Computed values

Compound  Space group  Method  Remark  Energy relative to the Pa-3 phase [meV atom⁻¹]
carbon dioxide-III  -  r2SCAN+D3(BJ)-ATM  -  8.22
tetragonal silica  I4₁/amd  BKS (force field)  -  -508.0
cubic zinc peroxide  Fm-3m  PET-OMAD-S (machine-learned potential)  -  584.2
hexagonal MgSe₂  P6₃/mmc  r2SCAN meta-GGA  doubtful: it includes the strain energy of another functional's geometry  635.6
cubic gallium  Im-3m  HSE03  doubtful: it includes the strain energy of another functional's geometry  -17.63